Compound & Symmetry & Case & Method & Solution energy of Y relative to its pure element [eV] & Y dissolution enthalpy under solute-saturated conditions [eV] & Change in supercell volume due to one Y atom [Å3] \\
\hline
niobium gallium carbide MAX phase & P6$_{3}$/mmc & dilute limit of Y doping & r2SCAN & -0.39 & 1.25 & 9.8 \\
titanium aluminum carbide 312 & P6$_{3}$/mmc & dilute limit of Y doping & r2SCAN & 0.71 & 1.21 & 11.0 \\